trigonal Na<sub>3</sub>Li<sub>2</sub>AlF<sub>9</sub> (P-3m1, trigonal) | HSE06 | calculated band gap 0.00 eV
ErMoB4 (Pbam) | HSE06 (remark: 4f levels left out) | calculated band gap 0.53 eV
monoclinic Rb<sub>2</sub>Cd<sub>3</sub>Br<sub>8</sub> (C2/m, monoclinic) | HSE06 | calculated band gap 4.14 eV
tetragonal ordered Sr<sub>0.5</sub>Ca<sub>0.5</sub>O (I4<sub>1</sub>/amd, tetragonal) | GW (G0W0 from r2SCAN) | calculated band gap 6.01 eV